Q: What does HSE06 give for orthorhombic Be₂CO₃F₂ [Pba2]?
A: The computed smallest valence-to-conduction band separation at the same k-point is 8.62 eV.